Relaxed structures from a DFT study of these cases:
- C on O's site with added H near the interface of amorphous Al2O3 on amorphous In3GaZn2O8
- C on O's site near the interface of amorphous Al2O3 on amorphous In3GaZn2O8

They can include metastable forms and reference structures, such as a clean host or a free molecule. Learned potentials proposed many of the starting structures, and made any amorphous part.

A periodic cell (Al52CGa10HIn30O157Zn20, charge +3), relaxed in r2SCAN:
271
Lattice="11 0 0 0 11 0 0 0 26.1985" pbc="T T T"
O 0.322 10.058 0.243
O 7.549 9.467 0.309
In 8.277 3.462 0.46
In 2.595 3.754 0.669
O 5.589 7.178 0.695
Zn 6.866 0.206 0.82
Zn 3.58 0.344 0.76
O 9.271 5.109 1.119
Ga 5.785 5.285 1.066
In 3.495 7.454 1.099
In 9.404 9.087 1.136
O 6.022 3.183 1.195
O 1.334 7.712 1.182
O 3.903 5.221 1.44
In 0.12 6.01 1.429
Zn 0.09 2.424 1.637
O 9.231 2.221 1.831
O 3.3 9.676 1.752
O 3.349 2.019 1.95
Zn 1.362 9.69 1.952
O 1.099 3.966 2.311
O 5.88 0.1 2.519
O 9.484 7.456 2.472
O 0.894 0.786 2.611
O 8.925 10.469 2.715
In 5.4 2.13 2.847
O 6.578 5.609 2.821
Zn 8.52 5.677 2.795
O 3.984 7.268 3.184
Zn 4.182 5.198 3.413
Ga 2.389 1.51 3.483
In 4.384 9.473 3.538
Ga 10.415 0.08 3.585
Zn 8.999 2.651 3.672
O 0.61 6.476 3.714
O 0.297 9.395 3.653
O 7.245 1.929 3.996
O 9.576 4.445 4.169
Ga 10.238 7.715 4.175
In 7.366 10.675 4.239
O 3.541 0.322 4.344
O 4.75 3.539 4.26
Zn 2.379 7.123 4.306
O 6.218 8.924 4.275
In 0.738 4.408 4.37
In 6.473 6.882 4.578
O 10.16 1.411 4.818
O 1.83 2.553 4.922
O 2.675 5.293 4.88
O 8.585 7.069 5.088
O 3.078 8.685 5.294
Zn 1.32 9.429 5.298
In 6.526 2.727 5.752
O 6.922 4.839 5.754
O 8.859 10.111 5.782
In 3.372 3.805 6.036
O 10.924 8.053 5.963
Zn 4.399 0.418 6.058
O 6.408 0.441 6.07
In 8.991 4.954 6.141
O 5.34 6.953 6.349
Zn 1.355 1.513 6.559
O 4.66 2.303 6.634
O 0.187 4.641 6.659
O 1.001 10.617 6.735
In 9.505 0.857 6.756
O 8.425 2.818 6.865
In 8.87 8.348 6.955
Zn 0.433 6.523 7.067
In 4.002 8.236 7.188
Zn 5.956 5.439 7.332
O 2.265 2.875 7.662
O 9.391 6.373 7.695
O 4.324 10.316 7.701
O 1.878 7.64 7.869
Ga 0.922 9.292 8.038
O 0.003 1.612 8.148
O 4.243 4.73 8.066
In 6.503 10.76 8.088
O 7.184 8.749 8.2
O 8.476 0.519 8.592
In 0.443 3.628 8.621
In 4.14 2.596 8.655
O 10.212 9.018 8.712
In 7.885 2.771 8.927
O 6.024 1.733 8.967
O 6.893 4.763 8.952
Zn 8.623 5.626 9.312
O 4.293 8.008 9.363
Zn 1.218 0.79 9.527
O 1.775 9.901 9.543
O 9.575 3.905 9.703
Zn 2.39 7.334 9.786
In 3.82 10.162 9.9
In 4.917 5.274 10.001
O 3.05 1.299 10.127
In 6.606 8.321 10.169
Ga 10.163 8.073 10.316
O 5.927 10.356 10.258
O 1.628 3.892 10.373
In 9.315 0.19 10.462
O 8.536 7.187 10.474
O 0.598 6.985 10.604
O 4.622 3.35 10.69
O 7.992 1.795 10.942
Zn 5.991 1.572 10.954
O 0.104 1.028 11.073
Ga 2.925 2.858 11.214
O 3.187 6.128 11.2
O 6.031 6.516 11.176
O 9.736 9.45 11.552
In 1.237 5.403 11.893
In 9.201 3.119 11.969
O 3.646 9.515 11.964
Zn 7.861 6.378 12.175
In 4.479 7.46 12.28
O 6.237 8.653 12.548
O 7.819 4.544 12.603
O 5.187 1.256 12.658
O 10.779 4.142 12.655
Zn 5.396 10.373 12.801
Ga 0.564 1.131 12.903
O 2.669 3.436 12.995
O 9.821 1.502 13.321
Ga 9.834 8.889 13.328
In 2.323 9.285 13.527
C 1.976 2.339 13.642
O 8.591 7.521 13.559
O 0.516 8.181 13.62
O 3.4 7.486 13.977
H 2.738 1.725 14.131
O 5.544 3.916 14.139
O 1.139 5.584 14.109
Ga 5.789 2.071 14.178
O 1.106 10.838 14.211
Al 7.415 4.231 14.297
Zn 3.745 4.437 14.416
O 7.576 2.444 14.494
Al 0.005 4.247 14.451
O 1.117 2.821 14.637
In 7.03 8.526 14.56
O 6.24 10.454 14.645
O 9.324 9.904 14.799
O 9.337 4.522 15.035
Al 0.707 7.044 14.97
In 9.048 1.087 15.208
O 7.158 5.702 15.347
O 2.923 9.415 15.584
O 10.158 7.245 15.831
Al 3.573 7.682 15.849
O 5.166 1.584 15.899
O 3.956 5.783 15.88
Al 8.844 6.032 15.94
O 5.537 7.702 15.91
Al 1.633 10.551 15.987
O 1.871 6.972 16.242
Al 6.06 0.075 16.275
O 2.979 3.528 16.262
Al 9.691 8.948 16.3
Al 5.669 5.873 16.402
Al 1.231 2.631 16.528
O 0.549 4.378 16.511
O 10.365 2.129 16.56
Al 2.274 5.225 16.614
O 8.016 8.397 16.585
O 1.996 1.072 16.733
O 7.756 0.395 16.767
O 0.224 9.751 16.838
Al 4.496 2.873 16.962
O 5.674 4.191 17.21
Al 9.692 3.628 17.284
O 5.435 9.849 17.369
O 8.824 5.21 17.515
Al 6.472 8.284 17.48
O 8 2.909 17.773
O 3.803 7.77 17.833
O 6.532 6.43 17.956
Al 7.209 4.482 18.103
O 2.578 10.27 18.236
Al 7.848 1.254 18.321
O 4.135 2.019 18.433
O 2.391 5.303 18.372
Al 4.049 9.415 18.366
O 1.379 2.639 18.573
Al 0.823 9.658 18.587
Al 2.489 1.093 18.658
Al 2.634 6.968 18.902
O 6.407 0.647 19.147
O 10.209 3.554 19.076
O 1.269 8.029 19.105
Al 1.098 4.387 19.237
O 6.774 8.584 19.226
O 10.118 9.153 19.205
O 9.286 0.926 19.311
O 0.77 0.277 19.459
Al 10.838 1.886 19.451
O 0.023 5.78 19.482
Al 7.164 6.852 19.682
O 7.463 4.779 19.852
Al 9.385 5.085 19.929
Al 10.625 7.495 19.886
Al 5.011 1.595 19.971
O 8.886 6.858 19.984
O 4.49 9.397 20.144
Al 9.432 10.393 20.225
Al 6.333 10.037 20.289
O 3.269 0.941 20.407
O 3.379 6.786 20.496
O 1.864 4.287 20.904
O 5.89 6.435 20.869
O 5.862 2.886 20.965
O 7.932 10.259 21.052
O 0.448 1.962 21.172
Al 6.096 4.685 21.337
Al 4.775 7.807 21.275
Al 0.947 0.235 21.398
O 5.514 0.42 21.376
O 2.049 9.846 21.525
Al 3.753 10.54 21.472
O 9.788 4.661 21.607
O 0.093 7.492 21.608
Al 2.92 5.535 21.651
O 10.395 10.457 21.681
O 6.12 8.835 21.957
Al 1.347 3.094 22.115
O 4.333 4.628 22.242
Al 6.469 1.726 22.302
Al 1.652 8.183 22.381
Al 0.04 5.797 22.505
O 3.577 8.23 22.586
Al 7.521 9.602 22.644
O 8.137 2.313 22.697
O 7.145 4.879 22.843
O 1.811 6.314 22.773
O 2.744 2.445 23.038
Al 8.789 4.116 22.986
O 0.573 4.049 23.325
O 3.944 10.915 23.296
O 0.981 0.471 23.382
Al 10.424 10.034 23.384
Al 4.123 3.436 23.546
O 8.95 8.927 23.453
O 6.993 0.102 23.567
O 5.565 2.412 23.707
O 9.762 5.913 23.756
Al 2.611 0.868 23.873
O 0.709 8.841 23.865
O 4.962 6.422 24.188
Al 4.102 7.899 24.223
Al 8.503 1.5 24.262
Al 6.526 5.764 24.27
Al 5.376 10.798 24.348
Al 9.209 7.412 24.419
O 9.809 0.324 24.556
O 9.305 3.371 24.627
O 5.346 9.097 24.839
O 7.521 7.132 24.862
Al 0.046 3.829 24.973
O 4.006 3.391 25.337
Al 0.484 0.594 25.37
O 2.773 8.047 25.361
O 2.304 0.595 25.549
Al 5.684 2.59 25.615
O 6.604 4.604 25.619
Al 0.977 8.408 25.628
O 7.45 1.766 25.689
O 5.169 0.756 25.848
O 10.228 7.757 25.824
O 0.411 2.311 25.883
Al 6.519 8.218 25.851
O 1.008 4.922 25.986

A periodic cell (Al52CGa10HIn30O157Zn20, charge +4, net moment 1 μB), relaxed in r2SCAN:
271
Lattice="11 0 0 0 11 0 0 0 26.1985" pbc="T T T"
O 7.553 9.471 0.288
O 0.294 10.047 0.254
In 8.252 3.465 0.469
Zn 3.545 0.373 0.748
In 2.595 3.792 0.658
O 5.588 7.185 0.669
Zn 6.87 0.203 0.816
O 9.264 5.111 1.099
Ga 5.781 5.299 1.052
In 3.508 7.483 1.103
In 9.405 9.105 1.112
O 6.012 3.178 1.187
O 1.348 7.722 1.173
O 3.904 5.247 1.438
In 0.109 6.033 1.385
Zn 0.088 2.476 1.637
O 3.288 9.705 1.746
O 9.235 2.233 1.824
O 3.328 2.055 1.925
Zn 1.356 9.69 1.954
O 1.097 4.018 2.292
O 9.502 7.468 2.425
O 5.881 0.115 2.508
O 0.891 0.831 2.601
O 8.914 10.492 2.696
In 5.369 2.133 2.835
O 6.571 5.637 2.801
Zn 8.51 5.716 2.762
O 4.031 7.314 3.186
Zn 4.205 5.232 3.407
Ga 2.374 1.566 3.471
In 4.394 9.548 3.521
Ga 10.398 0.133 3.561
O 0.283 9.445 3.627
Zn 9.003 2.705 3.655
O 0.638 6.533 3.696
O 7.244 1.978 3.96
O 9.587 4.5 4.144
Ga 10.249 7.755 4.124
In 7.368 10.742 4.229
O 3.599 0.436 4.311
O 4.758 3.561 4.255
In 0.751 4.481 4.346
Zn 2.41 7.184 4.291
O 6.21 9.004 4.309
In 6.454 6.958 4.533
O 10.166 1.478 4.793
O 1.832 2.623 4.912
O 2.7 5.348 4.857
O 8.579 7.141 5.026
O 3.07 8.787 5.251
Zn 1.29 9.489 5.288
In 6.504 2.82 5.685
O 6.91 4.929 5.705
O 8.874 10.22 5.759
O 10.916 8.117 5.905
Zn 4.403 0.53 6.046
In 3.366 3.864 6.032
O 6.414 0.538 6.067
In 8.983 5.055 6.083
O 5.298 7.029 6.303
Zn 1.327 1.6 6.536
O 0.207 4.754 6.645
In 9.478 0.964 6.738
O 4.676 2.397 6.665
O 1.027 10.704 6.716
O 8.4 2.916 6.831
In 8.901 8.443 6.886
Zn 0.444 6.641 7.046
In 4.018 8.374 7.137
Zn 5.896 5.499 7.25
O 9.378 6.463 7.622
O 2.258 2.948 7.675
O 4.309 10.458 7.718
O 1.892 7.789 7.841
O 4.215 4.796 8.043
O 10.979 1.746 8.081
O 7.182 8.847 8.075
Ga 0.945 9.442 8.06
In 6.485 10.858 8.082
O 8.436 0.655 8.611
In 0.449 3.754 8.574
O 10.247 9.039 8.648
In 4.098 2.65 8.676
In 7.814 2.846 8.859
O 6.874 4.835 8.881
O 5.965 1.78 9.046
Zn 8.539 5.805 9.207
O 4.334 8.154 9.296
Zn 1.133 0.956 9.567
O 9.535 4.1 9.623
O 1.765 10.1 9.572
Zn 2.409 7.455 9.716
In 4.947 5.372 9.925
In 3.836 10.28 9.93
In 6.607 8.34 9.998
O 2.952 1.478 10.242
Ga 10.211 8.184 10.312
O 5.994 10.345 10.296
O 1.465 4.04 10.437
O 8.57 7.296 10.429
In 9.088 0.295 10.552
O 4.623 3.472 10.685
O 0.672 7.131 10.67
O 10.799 1.478 10.898
Zn 5.938 1.884 11.047
O 7.94 2.066 10.98
O 3.289 6.289 11.039
O 6.115 6.583 11.093
Ga 2.891 3.095 11.267
O 9.779 9.581 11.462
In 9.209 3.581 11.637
In 1.489 5.587 11.948
O 3.724 9.577 11.984
Zn 7.925 6.698 12.237
In 4.578 7.507 12.233
O 5.31 1.246 12.721
Ga 0.109 1.471 12.7
O 6.303 8.592 12.679
Zn 5.581 10.368 12.738
O 8.094 4.845 12.783
O 2.699 3.983 12.859
O 10.577 3.199 13.123
O 9.849 0.356 13.37
H 2.72 1.404 13.392
Ga 9.889 9.374 13.412
O 8.779 7.827 13.53
In 2.457 9.26 13.575
O 0.425 5.684 13.758
O 0.538 8.508 13.8
O 3.382 7.359 13.851
C 1.809 1.257 13.996
O 5.765 3.813 14.179
Ga 6.008 1.965 14.255
Zn 3.926 4.286 14.284
Al 7.597 4.212 14.396
O 1.654 0.027 14.493
O 7.819 2.365 14.457
Al 10.882 4.199 14.583
O 1.386 2.263 14.69
In 7.178 8.534 14.657
O 6.376 10.47 14.684
Al 0.573 7.067 14.862
O 9.274 9.774 15.208
In 9.087 0.897 15.325
O 9.299 4.415 15.397
O 7.223 5.682 15.42
O 3.116 9.277 15.601
O 4.043 5.675 15.782
Al 3.628 7.529 15.754
O 5.266 1.516 15.948
O 1.911 6.793 15.944
O 5.594 7.629 15.914
O 10.235 7.139 16.001
O 3.075 3.417 16.249
O 0.77 4.265 16.159
Al 8.763 6.156 16.257
Al 6.095 10.989 16.338
Al 5.706 5.784 16.4
Al 1.978 10.373 16.365
Al 2.383 5.121 16.498
O 10.391 2.099 16.556
Al 1.312 2.531 16.56
Al 9.805 8.803 16.583
O 8.114 8.02 16.753
O 7.756 0.3 16.886
O 2.12 1.016 16.891
O 0.406 9.628 16.902
Al 4.54 2.776 16.994
Al 9.503 3.526 17.232
O 5.667 4.124 17.229
O 5.473 9.728 17.389
Al 6.479 8.146 17.525
O 8.776 5.15 17.733
O 7.905 2.828 17.813
O 3.772 7.64 17.798
O 6.466 6.324 18.028
Al 7.123 4.413 18.209
O 2.633 10.142 18.192
O 2.328 5.248 18.27
Al 7.811 1.181 18.404
Al 4.098 9.258 18.381
O 4.165 1.977 18.497
O 1.387 2.62 18.561
Al 2.523 1.069 18.724
Al 0.859 9.577 18.661
Al 2.625 6.865 18.902
O 10.19 3.479 19.002
O 1.27 7.944 19.142
O 10.09 9.082 19.113
O 6.378 0.554 19.197
Al 1.091 4.335 19.225
O 9.296 0.855 19.315
O 6.755 8.497 19.262
O 0.818 0.228 19.426
Al 10.836 1.834 19.416
O 0.009 5.716 19.452
Al 7.143 6.777 19.751
O 7.415 4.703 19.935
Al 9.36 5.016 19.857
Al 10.606 7.411 19.888
Al 5.008 1.516 20.032
O 8.871 6.8 19.988
O 4.475 9.305 20.154
Al 9.412 10.309 20.208
Al 6.314 9.953 20.331
O 3.253 0.856 20.437
O 3.385 6.697 20.485
O 1.861 4.237 20.884
O 5.875 6.368 20.927
O 5.854 2.801 21.009
O 0.445 1.917 21.128
O 7.928 10.193 21.058
Al 4.769 7.733 21.301
Al 0.955 0.192 21.384
O 5.487 0.332 21.412
Al 6.078 4.608 21.382
O 2.023 9.767 21.477
Al 3.736 10.435 21.505
O 9.776 4.616 21.562
O 0.064 7.445 21.601
O 10.409 10.38 21.63
Al 2.912 5.472 21.657
O 6.121 8.776 21.964
Al 1.326 3.045 22.098
Al 6.474 1.641 22.344
O 4.319 4.564 22.251
Al 1.629 8.136 22.372
Al 0.018 5.748 22.479
O 3.562 8.212 22.573
O 8.137 2.274 22.699
Al 7.512 9.562 22.668
O 1.793 6.273 22.751
O 7.137 4.831 22.863
O 2.719 2.407 23.036
Al 8.784 4.089 22.962
O 0.967 0.426 23.306
O 0.547 4.009 23.299
O 3.904 10.863 23.313
Al 10.44 10.029 23.363
O 8.964 8.918 23.458
O 6.964 0.069 23.558
Al 4.107 3.378 23.552
O 5.546 2.352 23.723
O 9.746 5.876 23.731
Al 2.571 0.827 23.858
O 0.709 8.818 23.853
O 4.966 6.418 24.142
Al 4.104 7.891 24.215
Al 8.543 1.536 24.284
Al 6.527 5.756 24.264
Al 9.222 7.387 24.406
Al 5.353 10.789 24.355
O 9.823 0.323 24.547
O 9.297 3.349 24.618
O 7.526 7.128 24.843
O 5.347 9.085 24.827
Al 0.036 3.82 24.959
O 3.998 3.378 25.337
Al 0.449 0.587 25.421
O 2.779 8.041 25.352
O 2.258 0.562 25.531
Al 5.671 2.566 25.622
O 6.601 4.612 25.623
Al 0.985 8.394 25.618
O 7.447 1.754 25.689
O 10.244 7.728 25.812
Al 6.529 8.217 25.832
O 5.151 0.742 25.858
O 0.396 2.311 25.882
O 1.001 4.926 25.952

A periodic cell (Al52CGa10HIn30O157Zn20, charge +4, net moment 1 μB), relaxed in r2SCAN:
271
Lattice="11 0 0 0 11 0 0 0 26.1985" pbc="T T T"
O 0.325 10.063 0.248
O 7.558 9.474 0.313
In 8.276 3.467 0.477
In 2.595 3.759 0.668
O 5.591 7.181 0.694
Zn 6.882 0.213 0.826
Zn 3.591 0.341 0.762
O 9.27 5.12 1.114
Ga 5.787 5.29 1.068
In 3.498 7.452 1.099
In 9.412 9.099 1.138
O 6.033 3.188 1.201
O 1.341 7.721 1.19
O 3.906 5.223 1.437
In 0.116 6.026 1.421
Zn 0.092 2.427 1.641
O 3.303 9.675 1.749
O 9.236 2.216 1.834
O 3.354 2.019 1.946
Zn 1.365 9.697 1.954
O 1.097 3.974 2.301
O 5.883 0.091 2.522
O 9.486 7.468 2.471
O 0.889 0.782 2.608
O 8.923 10.477 2.716
In 5.4 2.123 2.84
O 6.578 5.613 2.824
Zn 8.518 5.695 2.788
O 3.994 7.265 3.182
Zn 4.183 5.198 3.406
Ga 2.391 1.501 3.467
In 4.392 9.467 3.526
Ga 10.409 0.089 3.591
Zn 8.999 2.65 3.671
O 0.602 6.485 3.723
O 0.291 9.402 3.655
O 7.248 1.922 3.991
O 9.563 4.448 4.154
Ga 10.24 7.731 4.173
In 7.362 10.672 4.236
O 3.536 0.312 4.336
O 4.758 3.539 4.252
In 0.725 4.409 4.349
Zn 2.378 7.12 4.29
O 6.209 8.926 4.313
In 6.457 6.876 4.579
O 10.173 1.419 4.834
O 1.822 2.551 4.893
O 2.665 5.288 4.861
O 8.585 7.07 5.079
O 3.078 8.68 5.273
Zn 1.341 9.459 5.271
In 6.517 2.733 5.733
O 6.91 4.837 5.766
O 8.868 10.115 5.762
Zn 4.408 0.395 6.04
In 3.355 3.786 5.994
O 10.926 8.073 5.982
O 6.426 0.455 6.087
In 8.976 4.961 6.12
O 5.3 6.899 6.334
Zn 1.317 1.507 6.513
O 4.648 2.287 6.603
O 0.153 4.625 6.626
In 9.448 0.863 6.752
O 1.071 10.605 6.751
O 8.406 2.821 6.875
In 8.854 8.342 6.924
Zn 0.422 6.496 7.035
In 3.989 8.213 7.153
Zn 5.93 5.413 7.349
O 2.226 2.884 7.613
O 9.376 6.364 7.689
O 4.329 10.293 7.68
O 1.874 7.584 7.834
Ga 0.889 9.217 7.969
O 10.968 1.58 8.133
O 4.224 4.69 8.085
O 7.145 8.734 8.115
In 6.483 10.756 8.099
O 8.439 0.532 8.614
In 4.112 2.568 8.595
In 0.405 3.608 8.561
O 10.174 9.034 8.674
In 7.851 2.773 8.927
O 5.982 1.736 9.018
O 6.85 4.742 8.984
Zn 8.586 5.622 9.293
O 4.291 7.977 9.322
Zn 1.129 0.63 9.438
O 1.753 9.753 9.53
O 9.562 3.906 9.702
Zn 2.337 7.414 9.776
O 2.982 1.208 9.912
In 3.809 10.133 9.854
In 4.813 5.225 10.031
In 6.519 8.239 10.04
O 1.573 3.909 10.326
Ga 10.091 8.098 10.273
O 5.925 10.277 10.253
O 8.47 7.201 10.44
In 9.244 0.206 10.493
O 0.519 7.003 10.559
O 4.458 3.299 10.757
Zn 5.944 1.707 10.989
O 7.974 1.841 10.969
Ga 2.744 2.691 11.028
O 0.111 0.963 11.072
O 3.12 6.164 11.186
O 5.965 6.489 11.155
O 9.702 9.457 11.547
In 1.165 5.458 11.813
In 9.229 3.197 11.915
O 3.657 9.51 11.929
Zn 7.788 6.44 12.162
In 4.455 7.453 12.283
O 7.814 4.578 12.547
O 10.897 4.041 12.648
O 6.227 8.589 12.603
O 5.236 1.225 12.674
O 2.116 2.103 12.674
Zn 5.48 10.35 12.708
Ga 0.454 1.025 12.904
O 9.795 1.556 13.339
Ga 9.837 8.868 13.313
In 2.377 9.33 13.532
O 8.6 7.515 13.565
O 0.552 8.234 13.613
C 2.364 2.57 13.93
O 1.194 5.589 14.025
O 3.412 7.519 13.998
O 5.531 3.893 14.058
Ga 5.827 2.045 14.189
Al 7.442 4.259 14.247
O 1.228 10.954 14.197
H 3.147 2.02 14.458
O 7.584 2.488 14.537
Al 0.066 4.252 14.46
Zn 3.801 4.407 14.536
O 1.233 2.731 14.611
In 7.035 8.54 14.574
O 6.307 10.505 14.635
O 9.392 9.929 14.781
O 9.365 4.582 14.883
Al 0.751 7.046 14.922
In 9.021 1.086 15.219
O 7.162 5.706 15.317
O 2.958 9.456 15.588
O 10.19 7.244 15.792
O 5.17 1.598 15.916
O 3.984 5.81 15.906
Al 8.884 6.009 15.867
Al 3.595 7.712 15.861
O 5.563 7.723 15.931
Al 1.682 10.577 16.038
O 1.891 6.996 16.216
Al 6.072 0.082 16.275
O 3.01 3.554 16.34
Al 9.733 8.947 16.277
O 0.628 4.422 16.374
Al 5.704 5.904 16.41
O 10.368 2.202 16.518
Al 1.241 2.679 16.597
Al 2.3 5.269 16.631
O 8.048 8.442 16.578
O 7.762 0.411 16.791
O 1.997 1.114 16.767
O 0.25 9.77 16.839
Al 4.528 2.877 17.014
O 5.689 4.212 17.207
Al 9.598 3.554 17.377
O 8.817 5.163 17.434
O 5.451 9.859 17.369
Al 6.513 8.309 17.49
O 7.951 2.888 17.84
O 3.807 7.787 17.84
O 6.573 6.441 17.958
Al 7.206 4.508 18.116
O 2.589 10.283 18.221
Al 7.83 1.228 18.369
O 2.38 5.335 18.386
Al 4.067 9.43 18.375
O 4.142 2.027 18.473
O 1.367 2.683 18.582
Al 0.831 9.67 18.602
Al 2.491 1.102 18.692
Al 2.651 6.991 18.927
O 10.182 3.547 19.107
O 1.277 8.038 19.112
O 6.392 0.625 19.174
O 6.79 8.594 19.237
O 10.136 9.164 19.221
O 9.296 0.922 19.324
Al 1.117 4.414 19.28
O 0.794 0.303 19.462
Al 10.839 1.892 19.497
O 0.012 5.778 19.481
Al 7.176 6.864 19.699
O 7.484 4.797 19.858
Al 10.637 7.501 19.898
Al 5.013 1.591 20.011
Al 9.387 5.095 19.979
O 8.898 6.869 19.997
O 4.495 9.4 20.152
Al 9.437 10.389 20.247
Al 6.335 10.033 20.319
O 3.267 0.939 20.433
O 3.389 6.791 20.516
O 1.875 4.303 20.931
O 5.897 6.435 20.873
O 5.881 2.886 20.979
O 7.938 10.269 21.072
O 0.462 1.975 21.192
Al 4.786 7.809 21.29
Al 0.964 0.245 21.43
O 5.514 0.42 21.403
Al 6.099 4.686 21.358
O 2.049 9.842 21.525
Al 3.756 10.528 21.498
O 9.807 4.662 21.635
O 0.11 7.483 21.617
Al 2.936 5.548 21.681
O 10.407 10.468 21.692
O 6.135 8.836 21.958
Al 1.361 3.103 22.142
Al 6.485 1.722 22.326
O 4.347 4.629 22.25
Al 1.66 8.192 22.395
Al 0.059 5.802 22.538
O 3.59 8.254 22.592
O 8.151 2.32 22.711
Al 7.527 9.608 22.665
O 1.829 6.328 22.802
O 7.156 4.889 22.852
Al 8.796 4.125 23.009
O 2.76 2.455 23.051
O 0.59 4.064 23.346
O 3.947 10.918 23.314
O 1 0.484 23.38
Al 10.428 10.039 23.397
O 8.959 8.931 23.465
O 6.997 0.108 23.576
Al 4.137 3.443 23.561
O 5.577 2.418 23.72
O 9.769 5.914 23.775
Al 2.624 0.881 23.89
O 0.715 8.852 23.872
O 4.967 6.431 24.174
Al 4.11 7.91 24.23
Al 8.527 1.521 24.28
Al 6.53 5.773 24.279
Al 9.214 7.415 24.434
Al 5.384 10.805 24.362
O 9.825 0.335 24.563
O 9.315 3.373 24.641
O 5.357 9.102 24.845
O 7.525 7.138 24.87
Al 0.052 3.841 24.99
O 4.014 3.394 25.347
Al 0.493 0.601 25.385
O 2.779 8.053 25.364
O 2.308 0.598 25.561
Al 5.694 2.595 25.625
O 6.605 4.609 25.622
Al 0.986 8.415 25.635
O 7.461 1.771 25.699
O 10.239 7.76 25.833
O 5.179 0.763 25.86
O 0.427 2.321 25.89
Al 6.527 8.225 25.86
O 1.015 4.94 25.99
